Computed values

C4H3CuI2N2 in P21/c | r²SCAN+rVV10 | modulus of rigidity 7.2 GPa | tensile modulus 19.3 GPa | Poisson's ratio 0.35 | D_calc 3.53 g cm⁻³ | bulk modulus of elasticity 16.5 GPa | elastic anisotropy index Aᵁ 8.6
BiInRuO₆ in P3̄1c | r2SCAN | EFG tensor eigenvalue Vzz for Bi -2.50 ×10²¹ V/m² | bismuth electric field gradient (EFG) asymmetry parameter 0.00 | unsigned quadrupole coupling constant (QCC) of Bi 25.5 MHz | highest NQR transition frequency for Bi 4.26 MHz | EFG tensor eigenvalue Vzz for In 5.82 ×10²¹ V/m² | indium electric field gradient (EFG) asymmetry parameter 0.00
CsRb3Cu2As2 in Pm | r²SCAN+rVV10 | unsigned quadrupole coupling constant (QCC) of Cu 49.4 MHz | highest NQR transition frequency for Cu 24.7 MHz
NiPdGaF₆ in C2/c | r²SCAN+U | shortest Ga–F bond length 1.87 Å | shortest Ni–F bond length 1.99 Å | shortest Pd–F bond length 2.27 Å
Ti₄Zn₃In in P4/mmm | r2SCAN | elastic stiffness constant C11 165 GPa | elastic stiffness constant C12 92.1 GPa | elastic stiffness constant C13 73.8 GPa | elastic stiffness constant C33 185 GPa | elastic stiffness constant C44 100 GPa | elastic stiffness constant C66 81.7 GPa
C₈H₆ClNO₂ in P2₁2₁2₁ | r²SCAN+rVV10 | effective hole mass parallel to a 2.0 m₀ | hole effective mass along b 32 m₀
BaCuSnAs₂ in C2/m | r²SCAN+rVV10 | EFG tensor eigenvalue Vzz for Ba -3.80 ×10²¹ V/m² | barium electric field gradient (EFG) asymmetry parameter 0.59 | unsigned quadrupole coupling constant (QCC) of Ba 21.7 MHz | highest NQR transition frequency for Ba 11.5 MHz | EFG tensor eigenvalue Vzz for Cu 2.68 ×10²¹ V/m² | copper electric field gradient (EFG) asymmetry parameter 0.54
Mg₃PtAu₂ in P4/mmm | r2SCAN | elastic stiffness constant C11 115 GPa | elastic stiffness constant C12 100 GPa | elastic stiffness constant C13 94.0 GPa | elastic stiffness constant C33 121 GPa | elastic stiffness constant C44 64.5 GPa | elastic stiffness constant C66 61.3 GPa
NaCu(CO3)2 in R-3 | r2SCAN | electron mass m* in the basal (ab) plane 8.7 m₀ | me* along c 36 m₀
Ba₂AgHfS₅ in Cmc2₁ | r²SCAN+rVV10 | Fermi-level density of states 0.29 per eV per atom
Sr2ZrRh4Sb3 in P-4m2 | r2SCAN | mean Bader atomic volume of strontium 18.4 Å^3 | mean Bader atomic volume of zirconium 16.2 Å^3 | mean Bader atomic volume of rhodium 23.0 Å^3 | mean Bader atomic volume of antimony 24.5 Å^3
CaO in Cmcm | r²SCAN + spin-orbit coupling | r2SCAN band gap with spin-orbit coupling 3.96 eV; vs measured: CaO (Fm-3m): band gap = 6.9 eV (direct, optical)
Cu₂Ti₃Nb(PO₄)₆ in R3 | r²SCAN+U | saturation magnetization 0.026 T
LaEuIr2B2N2 in P4mm | r2SCAN | number of 5d electrons per lanthanum atom in filled states 1.6 | lanthanum 5d band centre (filled states only, Fermi level at zero) -3.41 eV | number of 4f electrons per lanthanum atom in filled states 0.2 | lanthanum 4f band centre (filled states only, Fermi level at zero) -2.52 eV | number of 5d electrons per europium atom in filled states 1.3 | europium 5d band centre (filled states only, Fermi level at zero) -3.38 eV
Ti₄RhCu in P4/mmm | r2SCAN | plasma frequency 3.35 eV | rms band velocity at the Fermi level 3.79 ×10⁵ m/s | electrical resistivity times electron MFP 16.9 ×10⁻¹⁶ Ω m² | minimum plasma frequency 2.18 eV | maximum plasma frequency 3.81 eV | ρ × λ (best axis) 12.9 ×10⁻¹⁶ Ω m²
RhPdPtSb in P4/nmm | r2SCAN | heat of formation -0.3 eV/atom
RbH2ICl8 in P-1 | r²SCAN+rVV10 | mean Bader atomic volume of rubidium 28.8 Å^3 | mean Bader atomic volume of hydrogen 3.9 Å^3 | mean Bader atomic volume of iodine 16.8 Å^3 | mean Bader atomic volume of chlorine 32.1 Å^3
ScTiPdPt in F4̄3m | r2SCAN | plasma frequency 4.93 eV | rms band velocity at the Fermi level 3.99 ×10⁵ m/s | electrical resistivity times electron MFP 8.15 ×10⁻¹⁶ Ω m²
Y8Sb3AsTe4 in R-3m | r²SCAN+rVV10 | hyperbolic window width 0.00 eV | ⟨ε2^inter⟩ (800–2500 nm) 4.3
RbPb2UBr8 in P2/m | r²SCAN+U | magnitude of the U spin magnetic moment with spin-orbit coupling 2.64 Bohr magnetons | total spin moment M_spin with spin–orbit coupling (SOC) 2.88 μB per formula unit
HfZrPd₂Cu₂Ga₂ in P4̄m2 | r2SCAN | unscreened free-carrier plasma energy ħω_p 3.99 eV | lowest plasmon excitation energy 14.06 eV | solar energy absorption of an opaque layer 49 % | fraction of daylight transmitted by a 10-nm-thick film 31 % | hyperbolic window width 0.00 eV | ⟨ε2^inter⟩ (800–2500 nm) 25
SrZnZr₂N₄ in Cmcm | HSE06 | theoretical band gap 1.4 eV
K2PbSeS in P21/m | r²SCAN+rVV10 | unsigned quadrupole coupling constant (QCC) of S 17.4 MHz | highest NQR transition frequency for S 8.73 MHz
trigonal Mn₂Sb₂O₇ | HSE06 | magnitude of the largest Mn magnetic moment within atomic spheres 4.33 Bohr magnetons
K₄BiIn₃O₈ in R3̄m | HSE06 | theoretical band gap including spin-orbit coupling 2.61 eV
Pd₄Te in Fdd2 | r2SCAN | density of states at the Fermi level with spin-orbit coupling 0.66 per eV per atom
VPd₁₄Zn in P4/mmm | r2SCAN | number of 3d electrons per vanadium atom in filled states 3.6 | vanadium 3d band centre (filled states only, Fermi level at zero) -2.10 eV | number of 4d electrons per palladium atom in filled states 9.3 | palladium 4d band centre (filled states only, Fermi level at zero) -2.67 eV | number of 3d electrons per zinc atom in filled states 10 | zinc 3d band centre (filled states only, Fermi level at zero) -7.00 eV
AgCu(NH₃)₄(SCN)₃ in C2/m | r²SCAN+rVV10 | separation of the two highest valence bands in the VBM spin channel 0.15 eV
Y₂Cu₂Sb in P4/mbm | r2SCAN | real part ε1 of the complex permittivity for 633 nm light 5.1 | imaginary dielectric function ε2(633 nm) 17
Tb₂SiI₂ in P3̄m1 | r²SCAN+rVV10 (remark: 4f levels left out) | theoretical smallest valence-to-conduction band separation at the same k-point 0.50 eV | theoretical band gap including spin-orbit coupling 0.00 eV
Ag₂SF in Imma | r2SCAN | L* 63 | CIE a* 10 | CIELAB b* 25 | chroma (C*ab) 27
Tl3GdS3 in P21/m | r²SCAN+rVV10 | volume per atom 29 Å^3/atom